Formula	Space group	System	Method	Remark	Result
Zr3TaTe8	R-3m	-	rVV10	-	density of states within about 0.4 eV of the Fermi level 0.466 states/eV per atom; shear modulus (Hill average) 12.85 GPa; Young's modulus (Hill average) 33.52 GPa; elastic constant C11 67.76 GPa; elastic constant C12 16.97 GPa; elastic constant C13 13.09 GPa
Zr6AuSn2	P31m	-	rMS-RPBEl	-	density of states within about 0.4 eV of the Fermi level 0.977 states/eV per atom
Pt3In2Sb	Cmcm	-	GGA-PBEsol	-	density of states within about 0.4 eV of the Fermi level 0.367 states/eV per atom; shear modulus (Hill average) 38.78 GPa; Young's modulus (Hill average) 106.5 GPa; Poisson's ratio (Hill average) 0.374; longitudinal speed of sound in a polycrystal 3.854 km/s; transverse speed of sound in a polycrystal 1.732 km/s
C15 TaV2	Fd-3m	Sb substituting for V, 1 in 16	DFT-LDA	-	density of states within about 0.4 eV of the Fermi level 0.982 states/eV per atom
WMo2Cr	P4/mmm	Fe substituting for Mo, 1 in 16	r2SCAN meta-GGA	doubtful: the cells may be in different spin or electronic states, so their differences needn't come from the stated change	density of states within about 0.4 eV of the Fermi level 0.580 states/eV per atom; net spin moment of the cell 5.798 μB
Au7AgIn6Sn2	Pmm2	neutral antisite Au on the In sublattice (site 4 of 4), supercell of 32 atoms	HSE06 hybrid DFT	-	density of states within about 0.4 eV of the Fermi level 0.292 states/eV per atom
AuCu7	Fm-3m	neutral Au vacancy defect, supercell of 32 atoms	r2SCAN meta-GGA	-	density of states within about 0.4 eV of the Fermi level 0.301 states/eV per atom
MnSe	R-3m	neutral Mn vacancy (7-fold site), 24-atom cell	GGA-PBEsol	not the ground state; doubtful: the average over energy may be far from the value at the Fermi level itself, and can even change the other way	density of states within about 0.4 eV of the Fermi level 0.737 states/eV per atom
CaAg2Sn2	Fmmm	-	DFT-LDA	-	density of states within about 0.4 eV of the Fermi level 0.390 states/eV per atom
Sc8C3NS3	R-3m	-	mBEEF	doubtful: the average over energy may be far from the value at the Fermi level itself, and can even change the other way	density of states within about 0.4 eV of the Fermi level 0.273 states/eV per atom
Y8SbTe4Se3	R-3m	-	GGA-PBEsol	-	density of states within about 0.4 eV of the Fermi level 0.442 states/eV per atom
ScTaFe4	F-43m	substitutional Zr impurity at the Ta site, 1 out of 4	r2SCAN meta-GGA	-	density of states within about 0.4 eV of the Fermi level 0.515 states/eV per atom; spin polarisation near the Fermi level 5.71 %; net spin moment of the cell 28.8 μB; largest spin moment on one atom 2.459 μB